Calculated properties

- Ba2Zn3In4Ga [P-4m2]: r2SCAN interband ε_2 at 0.5 eV 56, interband ε_2 at 0.75 eV 28, interband ε_2 at 1 eV 17, interband ε_2 at 1.25 eV 16, interband ε_2 at 1.5 eV 24, interband ε_2 at 2 eV 17
- Tl3Mn2VSe6 [No. 12]: r2SCAN nearest-neighbour V–Se distance 2.60 angstrom, nearest-neighbour Mn–Se distance 2.62 angstrom, nearest-neighbour Tl–Se distance 3.20 angstrom
- MnCoC [No. 14]: r2SCAN nearest-neighbour Co–C distance 1.87 angstrom, nearest-neighbour Mn–C distance 1.96 angstrom
- AgInNpS4 [Imma]: HSE06 calculated minimum direct band gap 2.16 eV